Computed values

Formula; Symmetry; System; Functional; Remark; Result
chalcopyrite ZnSnP2; I-42d; Re substituting for Zn, 1 in 8; GAM; doubtful; substitution energy 2.1 eV
In₇NP₃As₃; Imm2; neutral indium monovacancy (site 6 of 7), vs. pure elements, 28 atoms/cell; r2SCAN meta-GGA; doubtful: the cell isn't fully relaxed; formation energy E_f 4.1 eV